First-principles data

| Crystal | System | Functional | Result |
|---|---|---|---|
| gaseous Co(MeCp)(C4H6)⁺ | doublet, cation of: (butadiene)(methylcyclopentadienyl)cobalt | ωB97X-D3(BJ) | shortest Co-C distance (center to ligand) 2.039 Å; longest Co-C distance (center to ligand) 2.136 Å; C4H6-Co-MeCp angle 162 degrees |
| gaseous CoCp(vtms)⁻ | doublet, anion of: (cyclopentadienyl)(vinyltrimethylsilane)cobalt | ωB97X-D3(BJ) | shortest Co-C distance (center to ligand) 1.953 Å; longest Co-C distance (center to ligand) 2.139 Å; Cp-Co-vtms angle 175 degrees |